When H substituting for O in corundum-type Ti2O3 (space group R-3c) (4.17% H) is calculated with r2SCAN+rVV10 (remark: doubtful: the average over energy may be far from the value at the Fermi level itself, and can even change the other way), the density of states N(E) averaged over approximately EF ± 0.4 eV is 0.444 states/eV per atom.

We ran PET-MAD-S 1.6 (machine-learned potential) on ZnSc2N (space group Cmcm) and found that its isotropic shear modulus μ (Hill approximation) is 69.05 GPa, its modulus of elasticity (Hill average) is 169.4 GPa, its Poisson's ratio (Hill) is 0.226, its longitudinal sound velocity vl (polycrystalline) is 6.459 km s⁻¹, its polycrystalline transverse sound velocity is 3.842 km s⁻¹ and its θD from elastic constants is 513.2 K.